MgCd3O4 in P3m1, +1% [0001] uniaxial strain, lateral dimensions fixed by GLLB-SC => calculated minimum direct band gap 1.438 eV